First-principles data

crystal, symmetry, system, method, remark, result, experiment
iron cobalt boride (FeCoB2), Pmn21, "-1.5% biaxial strain in the (010) plane, other dimensions held", revPBE, -, density of states within about 0.2 eV of the Fermi energy 0.566 states/eV per atom; near-EF spin polarization -65.27 %; largest on-site spin moment 1.233 μ_B; energy relative to the unstrained structure 7.488 meV per atom; mean in-plane stress (negative in compression) -10.48 GPa, -
Ti3VB4, Pm, -, PBE, -, ΔEf -0.83 eV/atom, -
rubidium silver gold sulfide (RbAgAu6S4), Cm, +1% uniaxial strain along [010], PBE, -, mh* (harmonic average over directions) 1.883 m_0; energy relative to the unstrained structure 1.193 meV per atom; applied uniaxial stress (σ > 0 for tension) 1.411 GPa, -
K2MgC2O6, R-3m, -, PBEsol, doubtful, mh* (harmonic average over directions) 1.711 m_0, -
NiCu2Al5 intermetallic, Pmm2, -, PBEsol, -, average volume per atom 13.7 Å³ per atom, -
Al2GeO5, Pnma, -, PBEsol, -, effective mass of electrons 0.40 m_0, -
LaYRh6Sn4 intermetallic, P6/mmm, -, r2SCAN, doubtful, density of states within about 0.4 eV of the Fermi energy 0.336 states/eV per atom, -
LiAgTaNbO6, R3, -, HSE06@PBE, -, calculated direct band gap 4.094 eV, -
MgHfO3, P4mm, on the lattice of MgTiO3, HSE06, -, calculated direct band gap 4.165 eV, -
VNbO2Se2, Cmmm, -, r2SCAN, -, magnetic moment 0.00 μ_B/atom, -
stannite Cu2ZnGeTe4, -, +1.5% uniaxial strain along [001], PBEsol, -, lowest zone-center optical phonon frequency (negative if imaginary) 52.09 cm-1, -
BaSrHfTiO6, F-43m, -, GW (G0W0 from PBE), -, calculated VBM–CBM gap 4.04 eV, -
Pb6SSe2Te3, C2/m, +2.4% biaxial strain in the (001) plane, GFN1-xTB (tight binding), -, energy relative to the unstrained structure 8.014 meV per atom; mean in-plane stress (negative in compression) 1.945 GPa, -
β-silicon nitride, -, started as P63, HSE06@PBE, -, calculated VBM–CBM gap 5.79 eV, Si3N4 (amorphous): band gap = 4.8 eV (photoelectron spectroscopy)
Fe2Pt3PdNi2, Pmm2, -2.4% uniaxial strain along [001], PBE, -, density of states within about 0.2 eV of the Fermi energy 0.860 states/eV per atom; near-EF spin polarization -51.30 %; largest on-site spin moment 3.154 μ_B, -
titanium aluminum carbide (TiAl3C3), P63/mmc, "+2% biaxial strain in the (0001) plane, other dimensions held", PBE, -, average nearest-neighbor distance 2.068 angstrom; minimum distance from Al to its nearest neighbors 1.949 angstrom; longest center-to-vertex distance in the Al coordination polyhedron 2.065 angstrom, -
ordered AlSe0.625S0.375, Pm, +1.6% biaxial strain in the (001) plane, GLLB-SC, -, calculated direct band gap 2.112 eV, -
YNbCoPd intermetallic, Amm2, at 6 GPa, PBEsol, -, average volume per atom 16.6 Å³ per atom, -
nickel manganese telluride (NiMn2Te4), Fd-3m, -, LDA, doubtful: it includes the strain energy of another functional's geometry, ΔEf -0.01 eV/atom, -
PbCdSeTe, R3m, -, rVV10, -, shear modulus (VRH average) 4.20 GPa; isotropic Young's modulus in the Voigt–Reuss–Hill (VRH) scheme 11.86 GPa; C11 37.63 GPa; C12 20.18 GPa; C13 16.39 GPa, -
yttrium scandium indium nitride (YSc4InN6), C2/m, -, LDA, doubtful: it includes the strain energy of another functional's geometry, ΔEf -1.83 eV/atom, -
zirconium molybdenum nitride (ZrMoN2), P-6, -, PET-OMat-S (machine-learned potential), -, bulk modulus B0 262 GPa, -
ordered CdS0.5Se0.5, P3m1, -1.5% biaxial strain in the (11-20) plane, PBEsol, -, lowest zone-center optical phonon frequency (negative if imaginary) 33.90 cm-1, -
Hf2CN, P4/mmm, -, PBE, -, average volume per atom 12.2 Å³ per atom, -